r2SCAN+rVV10 run on Ba₂ZnSb₂ (Cmc2₁, #36) finished: root-mean-square displacement of Ba along one axis at 298 K = 0.120 Å, root-mean-square displacement of Zn along one axis at 298 K = 0.138 Å, root-mean-square displacement of Sb along one axis at 298 K = 0.109 Å